Computed values

MS-PBEl predicts that Au2CuAl (space group P4/mmm) has a mean atomic volume of 15.0 Å³/atom. r2SCAN+SOC gives Mg2Ir2Al (space group Immm) a mean atomic volume of 16.9 Å³/atom. DFT (PBEsol) gives La2AuAl7 (space group P4mm) a mean atomic volume of 20.6 Å³/atom. DFT (r2SCAN) gives AlBNP (space group Pmm2) a mean atomic volume of 11.2 Å³/atom. hybrid DFT (HSE06) predicts that ordered Sr2Cd0.5Hg0.5As2 (space group Cm) (biaxial ε∥ = +1%, (001) plane) has a mean atomic volume of 29.3 Å³/atom. hybrid DFT (HSE06) predicts that Nb2PtCu (space group I4/mmm) has a mean atomic volume of 15.5 Å³/atom. SCAN gives Cu2MgSiTe4 (space group I-42m) a mean atomic volume of 27.4 Å³/atom. LAK gives WAl2Cu (space group P4/mmm) a mean atomic volume of 14.4 Å³/atom.